At the vdW-DF-cx level, Ag4Sn [I4/m, no. 87] (remark: doubtful: it includes the strain energy of another functional's geometry) shows a formation energy of -0.02 eV/atom.